| formula | symmetry | case | method | computed band-gap energy [eV] |
|---|---|---|---|---|
| InSe | - | two-dimensional structure | PBE | 1.45 |
| H$_4$CoO$_2$BrCl | Cm, monoclinic | AFM, alternating (001) planes | HSE06 | 4.37 |
| GeSe | - | two-dimensional structure | PBE | 0.86 |
| InScN2 | P3m1 | at 6 GPa | GW (G0W0@PBE) | 2.30 |
| GeSi$_2$O$_6$ | C2, monoclinic | - | HSE06@PBE | 6.30 |
| ordered WS$_{1.5}$Se$_{0.5}$ | - | two-dimensional structure, uniaxial ε = +1% along the shortest lattice translation | PBE0@PBE | 3.05 |
| BiInO$_3$ | C2/m, monoclinic | - | PBEsol | 1.59 |
| Ni4SiGe3 | Pm | +2% biaxial strain in the (001) plane | PBE | 0.00 |